Calculated properties

formula & system & theory & remark & result \\
\hline
bare Cu(111) surface & reaction C4H9S* → C4H8S + H* at a full inhibitor layer of diethyl sulfide (bound by Et2S → C4H9S* + ½ H2; 2.7 per nm²), 1.48 nm² surface unit cell & optB88-vdW//r²SCAN+rVV10 & r2SCAN+rVV10 missed its lab check on layers' densities and losses & activation barrier 1.29 eV; reaction energy (to the adsorbed products) 0.49 eV; reaction energy (to the separated products) 1.38 eV; desorption energy of the gaseous product 0.89 eV \\
bare Rh(111) surface & reaction SiMe3(NMe2) → SiMe3* + NMe2* (SiMe3(NMe2) = (dimethylamino)trimethylsilane), 0.99 nm² surface unit cell & optB88-vdW//r²SCAN+rVV10 & r2SCAN+rVV10 missed its lab check on barriers; from a constrained structure, not a true saddle; its electronic state is in doubt; r2SCAN+rVV10's magnetism here may be an artefact & activation barrier (from the adsorbed state) 0.26 eV; transition-state energy (relative to the separated reactants) -1.01 eV \\
bare TiN(100) surface & reaction Mo(cht)(CO)3 → C10H7MoO3* + H* (by C-H scission, on the surface's metal atoms; Mo(cht)(CO)3 = tricarbonyl(cycloheptatriene)molybdenum) at a full inhibitor layer of pyridine (bound by pyridine → C5H4N* + ½ H2; 4.5 per nm²), 1.78 nm² surface unit cell & optB88-vdW//r²SCAN+rVV10 & not checked against measurements; a higher saddle may lie on the way; its electronic state is in doubt & activation barrier (from the adsorbed state) 3.27 eV \\
hydrogen-passivated Si0.5Ge0.5(100)-(2×1) surface with a single H on every dimer atom & reaction Ge-H* + Si3H8 → Ge-SiH(SiH3)2* + H2, 1.22 nm² surface unit cell & r²SCAN+rVV10 & this method missed its lab check on barriers; one random arrangement of the alloy & activation barrier (from the adsorbed state) 1.91 eV; transition-state energy (relative to the separated reactants) 1.46 eV \\
(101) surface of α-cristobalite SiO2 with 4.9 single Si-OH groups per nm² & reaction Ru(PhEt)(Et-chd) → Ru(PhEt)* + Et-chd (with further changes of bonds; Ru(PhEt)(Et-chd) = (1-ethyl-1,4-cyclohexadiene)(ethylbenzene)ruthenium), 1.63 nm² surface unit cell & optB88-vdW//r²SCAN+rVV10 & r2SCAN+rVV10 missed its lab check on barriers; a lower path may exist; other bonds change too; the saddle covers only part of the step; the saddle may be that of another motion & activation barrier (from the adsorbed state) 1.74 eV; transition-state energy (relative to the separated reactants) 0.58 eV \\
bare Ru(0001) surface & reaction Cu(hfac)2 → Cu(hfac)* + hfac* (Cu(hfac)2 = bis(hexafluoroacetylacetonato)copper), 1.57 nm² surface unit cell & RPBE//r²SCAN+rVV10 & r2SCAN+rVV10 missed its lab check on barriers; a higher saddle may lie on the way; an unconfirmed saddle; crowded by its periodic images; the adsorbed molecule has a nearly broken bond & activation barrier (from the adsorbed state) 0.39 eV \\
β-Si3N4(0001) with 6.0 OH and 6.0 NH per nm², carrying the product of O-H* + Ru(EtCp)(NC4H4) → O-Ru(EtCp)* + pyrrole & reaction Ru(EtCp)* + H2 → RuH* + EtCpH, 1.50 nm² surface unit cell & rev-vdW-DF2//r²SCAN+rVV10 & not checked against measurements; a spin crossing wasn't calculated; the saddle may be that of another motion; the slab has a lower form & activation barrier (from the adsorbed state) 4.00 eV; transition-state energy (relative to the separated reactants) 3.46 eV \\
wurtzite CoO(0001) with 5.7 bridging OH per nm² (a model of cobalt's native oxide), carrying the product of O-H* + Mo(NtBu)2(NMe2)2 → O-Mo(NtBu)2(NMe2)* + HNMe2 & reaction Mo(NtBu)2(NMe2)* + H2 → MoH(NtBu)2* + HNMe2, 1.40 nm² cell & r²SCAN+rVV10 & not checked against measurements; the reference surface relaxed to a lower form & activation barrier (from the adsorbed state) 1.14 eV; transition-state energy (relative to the separated reactants) 1.07 eV; reaction energy (from the separated reactants to the adsorbed products) -0.31 eV; reaction energy (from the separated reactants to the separated products) 0.96 eV; desorption energy of the gaseous product 1.27 eV \\
pristine C54-TiSi2(001) & reaction C6H9* + H2 → hexyne + H* at a full inhibitor layer of 3-hexyne (bound by hexyne → C6H9* + H*; 2.6 per nm²), 1.57 nm² surface unit cell & r²SCAN+rVV10 & this method missed its lab check on layers' densities and losses; the slab has a lower form & activation barrier (from the adsorbed state) 0.60 eV; transition-state energy (relative to the separated reactants) 0.48 eV; largest barrier from a minimum on the path itself 0.84 eV \\
a-HfO2 (6.7 OH/nm²) & reaction C3H4F3S* → C3H3F3 + S* + H* at a full inhibitor layer of CF3C2H4SH (bound by CF3C2H4SH + OH* → C3H4SF3* + H2O; 3.3 per nm²), 1.19 nm² surface unit cell & rev-vdW-DF2//r²SCAN+rVV10 & r2SCAN+rVV10 missed its lab check on layers' densities and losses; one patch of a glass that a learned potential made & activation barrier 1.86 eV; reaction energy (to the adsorbed products) 1.36 eV; reaction energy (to the separated products) 1.90 eV; desorption energy of the gaseous product 0.54 eV \\
H/Si(100)-(2×1) at one H per dimer atom & reaction Si-H* + Mo(NtBu)2(NMe2)2 → Si-NMe2* + MoH(NtBu)2(NMe2) (Mo(NtBu)2(NMe2)2 = bis(tert-butylimido)bis(dimethylamido)molybdenum), 2.36 nm² surface unit cell & rev-vdW-DF2//r²SCAN+rVV10 & r2SCAN+rVV10 missed its lab check on barriers; a lower path may exist & activation barrier (from the adsorbed state) 0.84 eV; transition-state energy (relative to the separated reactants) 0.21 eV \\
bare cubic TaN(100), distorted & reaction RuCpEt(CO)2 → C9H9O2Ru* + H* (by C-H scission, with the H going to the surface's N; RuCpEt(CO)2 = dicarbonyl(cyclopentadienyl)(ethyl)ruthenium), 1.54 nm² cell & rev-vdW-DF2//r²SCAN+rVV10 & r2SCAN+rVV10 missed its lab check on barriers; a structure isn't fully relaxed; its electronic state is in doubt; the ideal slab's distortion is peculiar to this cell & activation barrier (from the adsorbed state) 1.59 eV; transition-state energy (relative to the separated reactants) -0.94 eV \\